## NaCl (sodium chloride), (110)-cut slab, thickness ~8 Å, K replacing the outermost Na atoms
HSE06@PBE results
electron affinity χ: 1.03 eV

## rutile TiO2 (100), 13.9 Å thin film
MACE-MPA-0 (machine-learned potential) results
E_surf: 0.57 J/m²
experimental value: TiO2 (rutile, P42/mnm): mean surface energy 2.2 J/m² (calorimetry)